First-principles data

Calculations on rhombohedral K4ZnAsP (space group R3m) with DFT (r2SCAN) (remark: doubtful: it includes the strain energy of another functional's geometry) yield a formation energy per atom of -0.56 eV per atom.

Calculations on a sheet of HgGeBr3Cl3 with DFT (r2SCAN) (remark: doubtful: it includes the strain energy of another functional's geometry) yield a formation energy per atom of -0.72 eV per atom.

With PBE+D3(BJ), we obtain for a 2D slab of orthorhombic SnO (tin(II) oxide) (space group Pmn21) (1 layer) a formation energy per atom of -1.20 eV per atom.

Calculations on orthorhombic CdHgPI (space group Pmm2) with PBE+D3(BJ) (remark: doubtful: it includes the strain energy of another functional's geometry) yield a formation energy per atom of -0.23 eV per atom.

Calculations on orthorhombic ZnSiO3 (zinc metasilicate) (space group Ibam) with PBE+D3(BJ) (remark: doubtful: it includes the strain energy of another functional's geometry) yield a formation energy per atom of -2.10 eV per atom. Measurements on ZnSiO3 (phase not stated) find a formation enthalpy of -294.6 kcal/mol (298 K).

Calculations on ScInAlN3 (space group Cm) with MACE-MPA-0 (machine-learned potential) yield a formation energy per atom of -1.00 eV per atom.

With PET-OMat-S (machine-learned potential), we obtain for tetragonal CuAl intermetallic (space group P4/mmm) a formation energy per atom of -0.17 eV per atom. In experiments on CuAl (C2/m), the formation enthalpy is -9.8 kcal/mol (298 K).

Calculations on NbMoTa2S8 (space group Pmmm) with DFT-PBE yield a formation energy per atom of -0.77 eV per atom.

With SevenNet-0 (machine-learned potential), we obtain for orthorhombic tungsten molybdenum silicide (W2MoSi6) (space group C222) a formation energy per atom of -0.43 eV per atom.

Calculations on W2NbC3 (space group Cm) with DFT-PBE (remark: doubtful: it includes the strain energy of another functional's geometry) yield a formation energy per atom of -0.21 eV per atom.

Calculations on tetragonal NiPtCo2Al8 intermetallic (space group P422) with DFT (LDA) (remark: doubtful: it includes the strain energy of another functional's geometry) yield a formation energy per atom of -0.52 eV per atom.

With DFT-PBE, we obtain for rhombohedral MgZnGe2O6 (space group R3) (remark: doubtful: it includes the strain energy of another functional's geometry) a formation energy per atom of -1.82 eV per atom.